First-principles data

compound	case	theory	remark	log10 of the rate constant of crossing the barrier in s⁻¹ (from the adsorbed state, 300 °C)	log10 of the rate constant of crossing the barrier in s⁻¹ (from the adsorbed state, 400 °C)
α-cristobalite SiO2(101) surface with 4.9 single silanol groups/nm²	reaction O-Si(SiCl3)Cl2* + iPrOH → O-Si(SiCl3)Cl(OiPr)* + HCl (co-reactant's ligand exchange; following O-H* + Si2Cl6 → O-Si(SiCl3)Cl2* + HCl; the grafted Si is bonded to one O of the surface; SiCl3 = trichlorosilyl), 1.63 nm² surface cell	transition-state theory on HSE06-D3(BJ)//r2SCAN+rVV10 with a CCSD(T) cluster correction	r2SCAN+rVV10 missed its lab check on barriers; a higher saddle may lie on the way	5.3	6.2